According to r²SCAN, InAlP2 (P-4m2) with C on 12.5% of the In sites (1.4×10²¹ cm⁻³) (ordered alloy, periodic array of neutral dopants, at the undoped r2SCAN lattice, site symmetry m, no spin-orbit coupling) (remark: not checked against measurements; another form is close in energy, and other methods may prefer it) has an atom-projected weight of C at the conduction band edge E_C of 2.0 % and a conduction band edge spin splitting (minority minus majority) of 0.012 eV.

According to r²SCAN, a C_i center in lead zirconate (PbZrO3) (No. 55) has a Bader charge of the C atom in charge state +4 of 2.28 e and a Bader charge of the C atom in charge state -2 of -0.77 e.

According to HSE06 on r²SCAN geometries, the 108 O atoms in non-crystalline In-Ga oxide of metal composition In:Ga = 2:1 (pristine, quenched model 5) (remark: such values missed their lab check; a learned potential made the glass) has a mean absolute ¹⁷O quadrupolar coupling constant C_Q over all sites of 3.57 MHz, a site-averaged magnitude of the ¹⁷O NMR quadrupolar coupling C_Q (47 sites with 3 metal atoms in the first coordination shell) of 5.00 MHz and a site-averaged magnitude of the ¹⁷O NMR quadrupolar coupling C_Q (61 sites with 4 metal atoms in the first coordination shell) of 2.47 MHz.

At the r²SCAN level, an O atom (bonded to 2 In and 1 Ga; 3.19 Å from the defect) at an O vacancy with one H 2.1 Å away (charge -1; as H on metal; the missing O was bonded to 1 In, 1 Ga and 1 Zn; the metals nearest to the vacant site are Zn at 1.5 Å, Ga at 1.6 Å, In at 2.4 Å, Ga at 3.1 Å and Zn at 3.3 Å) in a-In–Ga–Zn–O with cation ratio In:Ga:Zn = 1:3:2 (remark: not checked against measurements; a learned potential made the glass; the structure isn't a minimum in HSE06; metals trap two of the electrons, and in HSE06 such forms are almost never as stable as charge +1; without the cell's charged background, about 0.2 eV higher per unit of positive charge; with the core hole its sign may differ) shows an initial-state O 1s core-level shift (CLS) from the mean O binding energy in the defect-free film of -0.61 eV and an initial-state O 1s core-level binding energy shift relative to the same atom in the defect-free structure of -0.13 eV.

At the HSE level, N_P-O_P in zinc-blende indium phosphide (No. 216) (charge 0, spin 1/2, about Cs symmetry, nucleus: In with 1 N at 2.25 Å and 2 P at 2.63 Å, with the most spin) (remark: the isotropic part lacks core polarization) shows a ¹¹⁵In hyperfine A-tensor eigenvalue with the smallest absolute value of 3340 MHz, a principal ¹¹⁵In hyperfine coupling constant of intermediate magnitude of 3351 MHz and a ¹¹⁵In hyperfine A-tensor eigenvalue with the largest absolute value of 3593 MHz.

According to DD-PBE0 on HSE06 geometries, As_N-B_Ga in wurtzite gallium nitride (charge +1, spin 1/2, about Cs symmetry, nucleus: As with 1 B at 2.22 Å and 3 Ga at 2.30 to 2.31 Å, part of the defect and with the most spin) (remark: the isotropic part lacks core polarization) has an isotropic part of the ⁷⁵As hyperfine interaction of 107 MHz and a ⁷⁵As anisotropic hyperfine constant b (A∥ = a + 2b) of 161 MHz.

At the TASK on r²SCAN geometries level, diamond (Fd-3m) with Si on 3.12% of the C sites (5.5×10²¹ cm⁻³) (periodic array of neutral dopants, at the undoped r2SCAN lattice, no spin-orbit coupling) (remark: the same calculation in HSE06 missed its lab check) shows a calculated shift in bandgap energy from the undoped to the doped crystal (host-like band edges) of -0.266 eV.

At the r²SCAN level, an Au_Zn center in wurtzite zinc oxide (net magnetization 1 μB (q = +2), 0 μB (q = +1)) (remark: one charge would lose its carrier to a band; depends on the cell's size; from an extrapolated curve; such barriers missed their lab check, and real ones can be far lower) shows a classical electron-capture energy barrier from the crossing of the configuration-coordinate curves, initial charge +2 of 0.90 eV, an activation barrier for capture of an electron at charge +2, Marcus model of 1.67 eV and an E_b (Marcus), hole capture, q = +1 of 0.42 eV.

At the r²SCAN level, an O atom (bonded to 3 Ga; 2.53 Å from the defect) at interstitial H (charge -1; as H on metal; nearest metals Ga at 1.7 Å, In at 1.9 Å, Ga at 2.9 Å, Ga at 3.0 Å and In at 3.5 Å) in non-crystalline In-Ga oxide of metal composition In:Ga = 1:1 (remark: not checked against measurements; a learned potential made the glass; usually not the lowest form at this charge; without the cell's charged background, about 0.2 eV higher per unit of positive charge; with the core hole its sign may differ) shows an initial-state O 1s core-level shift (CLS) from the mean O binding energy in the defect-free film of 0.06 eV and an initial-state O 1s core-level binding energy shift relative to the same atom in the defect-free structure of -0.34 eV.

According to r²SCAN+rVV10 on rev-vdW-DF2 geometries, an ordered monolayer of the thiol C6HF5S (R-SH → RS* + H*, R = pentafluorophenyl, H* on a surface anion) on bare (-111)-oriented monoclinic ZrO2 surface (remark: this kind of calculation missed its lab check) has a preferred areal density based on per-molecule energy (2.25 versus 3.38) of 2.25 molecules/nm².

According to r²SCAN on HSE06 geometries, Al_Ge-H_i in alpha-quartz germanium dioxide (No. 152) (charge +1, spin 1/2, about C1 symmetry, nucleus: Ge with 4 O at 1.73 to 1.75 Å, 4.02 Å from the atom with the most spin) (remark: HSE06, which gave the structure, may spread the hole too far) has a ⁷³Ge quadrupolar coupling constant of 10.4 MHz and a spin-up minus spin-down electron count in the atom's Voronoi cell of -0.002 electrons.

According to HSE06 on r²SCAN geometries, a Zn atom (bonded to 4 O; 3.74 Å from the defect) at an O vacancy (charge 0; the missing O was bonded to 1 Ga and 2 Zn; nearest metals Ga at 1.5 Å, Zn at 1.5 Å, Zn at 2.1 Å, Ga at 3.2 Å and Zn at 3.4 Å) in non-crystalline Ga-Zn oxide of metal composition Ga:Zn = 1:2 (remark: such values missed their lab check; a learned potential made the glass) has a QCC C_Q for Zn-67 of 29.1 MHz.